{"formula": "GeO₃Ti", "case": "aluminum replacing germanium (AlGe) in a sheet, 1 in 6", "xc": "DFT-PBEsol", "net spin moment of the cell [μB]": 1, "largest spin moment on one atom [μB]": 0.138}
{"formula": "alpha-Si3N4", "sg": "P31c", "case": "Bi substituting for Si (site 1 of 2), 1 in 12", "xc": "DFT-r2SCAN", "net spin moment of the cell [μB]": 1, "largest spin moment on one atom [μB]": 0.253}